Calculated properties

[DFT-HSE06] NbWAu8 (Cmmm): calculated band gap = 0.00 eV